Simulation summary

Co3CuO4 [C2/m] was studied in r2SCAN+U, where its calculated band-gap energy equals 0.76 eV.
Within r2SCAN+rVV10, ordered InSb0.125As0.875 [F-43m] is found to have a calculated band-gap energy of 0.00 eV.
Hf12Ir49Re3 [I4/mmm] was studied in HSE, where its calculated band-gap energy equals 0.00 eV.
Within r2SCAN+U+rVV10, NaNi3O6 [Cmcm] is found to have a calculated band-gap energy of 0.94 eV.